First-principles data

Task: estimate the r²SCAN (VASP) result for O₂/Os(0001) (strain ε = -4%, θ_O = 1/2 ML).
Answer: O2 dissociation barrier 0.26 eV, O2 dissociative adsorption energy -2.66 eV and work function before O2 arrives 5.86 eV

Task: estimate the PET-MAD (a learned potential) result for a (101̄1) GB in Ru with C substituting for Ru at the site of large Voronoi volume.
Answer: segregation energy per defect 0.207 eV, boundary energy 0.65 J/m² and excess volume 0.610 Å